First-principles data

CuAl5S8 (space group F-43m) by PET-OMat-S+D3(BJ) (machine-learned potential) → lowest zone-center optical phonon frequency (negative if imaginary) 122.1 1/cm
titanium monosilicide (space group P4/nmm, No. 129) by DFT (PBEsol) → calculated band gap 0.00 eV; vs experiment: TiSi (Pnma): band gap 0 eV (metallic, no gap)